The Ti-P pair (Ti on Al's site and P on Al's site) in Al in Fm-3m, #225 (108-site supercell, pair separation 2.57 Å, lattice-site separation 2.82 Å, 4 common host neighbors) was studied in r²SCAN, where its d_min(P-Al) equals 2.72 angstrom and its displacement of P from the ideal lattice site equals 0.21 angstrom. Within harmonic transition-state theory on rev-vdW-DF2, the reaction Cu(hfac)2* → Cu(CF3C(O)CC(CF3)O)(hfac)* + H* on Al-terminated θ-CuAl2(001) precovered with 3.8 C2H5 per nm² (1.83 nm² cell, hfac: hexafluoroacetylacetonate) (remark: this method missed its lab check on clean surfaces' barriers; the barrier may be too high, as the path starts above the reactants' lowest state; the layer rearranges into a higher form than its reference, and a lower one may exist; may be too fast, as any rise to the separated fragments isn't counted) is found to have a common logarithm of the reaction probability per surface collision from the gas phase at 300 °C, layer blocking not included of 0.0.